First-principles data

With HSE06-D3(BJ)//r²SCAN+rVV10, we obtain for the reaction O-Hf(C5H5)(NMe2)2* + NH2 → O-Hf(C5H5)(NMe2)(NMeCH2)* + NH3 (hydrogen abstraction by a radical; following O-H* + HfCp(NMe2)3 → O-Hf(C5H5)(NMe2)2* + HNMe2; the grafted Hf is bonded to one O of the surface) on α-cristobalite SiO2(101) with 4.9 single silanols per nm² (1.63 nm² cell) (remark: not checked against measurements) an adsorption energy before reaction (negative if bound) of -0.16 eV, a reaction energy (from the separated reactants to the separated products) of -0.78 eV, a reaction energy (from the separated reactants to the separated products, at the best site found) of -0.83 eV, a reaction energy (from the separated reactants to the adsorbed products, before desorption) of -1.03 eV and a desorption energy of the gaseous product of 0.25 eV.

With harmonic transition-state theory on RPBE//rev-vdW-DF2, we obtain for the reaction Mo(NO)* → Mo* + NO* on Mo(111) (remark: only an estimate, as no saddle converged) a log10 of the forward rate constant in s⁻¹ (200 °C) of 9.3, a log10 of the forward rate constant in s⁻¹ (300 °C) of 9.9, a log10 of the forward rate constant in s⁻¹ (400 °C) of 10.4 and a log10 of the backward rate constant in s⁻¹ (300 °C, per site at unit coverages) of 9.4.